DFT results

ωB97X-D3(BJ) gives the homogeneous gas reaction In(CH3)3 + GeH2 → In(GeH2CH3)(CH3)2 (bond insertion) a r(In–C) of the reacting bond in the first reactant of 2.15 Å, an In-C Mayer BO (reacting bond, reactant 1) of 1.03 and a Hirshfeld atomic charge on indium in reactant 1 of 0.60 e.